Calculated properties

Compound	Symmetry	Case	Functional	D(E) averaged from about 0.2 eV below to about 0.2 eV above EF [states/eV per atom]
Ba5Ag	P4/mmm	(101) face, 8.1 Å film	PBEsol+D3(BJ)	2.030